Simulation summary

Formula, Case, Theory, Remark, Shortest O–Al bond length [angstrom], Largest bonded O–Al distance [angstrom]
a-Al2O3 with OH coverage of 7.2 nm⁻², "surface O atom (bonded to 3 Al; 3.0 Å below the adsorbate-free surface's top heavy atom) beside reacted SiMe3Cl (split into C3H9Si (on O) and Cl (with no bond to the surface)), coverage 0.90 × 10¹⁴ cm⁻²", r²SCAN+rVV10, "one small patch, and a learned potential made the glass; the surface is metastable, as it has a lower form; other products may be lower", 1.74, 1.87